Simulation summary

r²SCAN+D3(BJ) predicts that Ga5InSSe5 (Cm) has a ΔEf of -0.7 eV/atom.
optPBE-vdW gives CuLa2Si2Zn (P-6m2) (remark: doubtful: it includes the strain energy of another functional's geometry) a ΔEf of -0.6 eV/atom.
DFT (r2SCAN) gives Ag3CuSe6Si2 (P1) a ΔEf of -0.3 eV/atom.
DFT-PBEsol predicts that Ag4Co3IrTe8 (R-3m) has a ΔEf of 0.0 eV/atom.
r²SCAN-L gives Al8Si (I4/mmm) (remark: doubtful: it includes the strain energy of another functional's geometry) a ΔEf of 0.1 eV/atom.
PET-MAD-S 1.6 (machine-learned potential) predicts that SeSn2Te (Pmc2_1) has a ΔEf of -0.3 eV/atom.
DFT-PBEsol gives Au2CuNi3Sn6 (P-3m1) a ΔEf of -0.3 eV/atom.
MS-PBEl gives InSn4Sr (Immm) (remark: doubtful: it includes the strain energy of another functional's geometry) a ΔEf of -0.3 eV/atom.
r²SCAN-L predicts that GeNi3PdSi (P3m1) (remark: doubtful: it includes the strain energy of another functional's geometry) has a ΔEf of -0.3 eV/atom.
DFT (r2SCAN) predicts that Ti4TaRu3Al2 (P4mm) has a ΔEf of -0.5 eV/atom.
BLYP predicts that BiIr4Sb3Se4 (R3) (remark: doubtful: it includes the strain energy of another functional's geometry) has a ΔEf of -0.2 eV/atom.
OFR2 gives AsBi2Ca4O12P (Cm) a ΔEf of -2.3 eV/atom.
rev-vdW-DF2 predicts that Ca3Cu2Ga9 (Immm) (remark: doubtful: it includes the strain energy of another functional's geometry) has a ΔEf of -0.4 eV/atom.
PET-OMat-S (machine-learned potential) predicts that CrIrSiV (F-43m) has a ΔEf of -0.5 eV/atom.
DFT-PBEsol predicts that Rh5Sc4Zr (P4/mmm) has a ΔEf of -0.9 eV/atom.
rVV10 gives NbTi2Se6 (C2/m) a ΔEf of -1.0 eV/atom.
vdW-DF3-opt1 predicts that BrH4Sb (P4/nmm) has a ΔEf of 0.0 eV/atom.
DFT-PBEsol gives B2IrLa2N2Rh (P-4m2) a ΔEf of -1.2 eV/atom.
MS1 gives Ba2HgP2 (Cmc2_1) (remark: doubtful: it includes the strain energy of another functional's geometry) a ΔEf of -0.9 eV/atom.
DFT (r2SCAN) predicts that Hf3Mo2Si4Zr (Amm2) has a ΔEf of -0.8 eV/atom.
MACE-MPA-0 (machine-learned potential) predicts that La2O7Si2 (C2/m) has a ΔEf of -3.4 eV/atom.
DFT (LDA) gives Al2InZn2 (I4/mmm) (remark: doubtful: it includes the strain energy of another functional's geometry) a ΔEf of 0.1 eV/atom.
DFT-PBEsol gives SrCaAu4Al2 (C2/m) a ΔEf of -0.6 eV/atom.
DFT (r2SCAN) predicts that AgCl6KRu (P312) has a ΔEf of -1.1 eV/atom.
MS-B86bl predicts that AgNi4S8 (F-43m) (remark: doubtful: it includes the strain energy of another functional's geometry) has a ΔEf of -0.1 eV/atom.
DFT-PBEsol predicts that YCu4Zn2 (I4/mmm) has a ΔEf of -0.2 eV/atom.
DFT (r2SCAN) predicts that HfO6Si2 (C2/c) has a ΔEf of -3.3 eV/atom.
PBEsol+D3(BJ) predicts that NaPSe3 (P-1) (remark: doubtful: it includes the strain energy of another functional's geometry) has a ΔEf of -0.4 eV/atom.
SevenNet-l3i5 (machine-learned potential) gives D1a Ni4W a ΔEf of -0.1 eV/atom.
MS-B86bl predicts that Al3As2InSb2 (P3m1) (remark: doubtful: it includes the strain energy of another functional's geometry) has a ΔEf of -0.2 eV/atom.
DFT (r2SCAN) predicts that Cu2ZnTiS4 (Pmn21) has a ΔEf of -0.9 eV/atom.
OFR2 gives Bi3SbSeTe5 (Imm2) (remark: doubtful: it includes the strain energy of another functional's geometry) a ΔEf of -0.1 eV/atom.